PBEsol run on ZrNbN (P4/nmm), (100) surface, 4.9 Å film finished: calculated band gap = 0.00 eV